First-principles data

SnWMoSe6 (space group Cm) | rVV10 (remark: without LO-TO splitting) | ω_max(Γ): 280 cm-1
LiAgSe (space group P6_3/mmc) | r²SCAN | harmonic average of the effective mass of holes over crystal directions: 0.122 m0
Si3C (space group P31m) | PBEsol | formation enthalpy: 0.1 eV atom⁻¹
PbCd5Te6 (space group R3) | r²SCAN | V/N: 37 Å^3/atom
KBaP (space group F-43m) | r²SCAN | calculated E_g^dir: 1.573 eV
ScGaAlN3 (space group I4mm), at 10 GPa | PET-OMat-S (machine-learned potential) | V/N: 10 Å^3/atom
HfNbO4 (space group I-4m2) | PBEsol | lowest zone-centre optic mode frequency (negative when imaginary): 123.8 cm-1
Ta3Ru (space group Pm-3n) | PBEsol (remark: without LO-TO splitting) | ω_max(Γ): 267 cm-1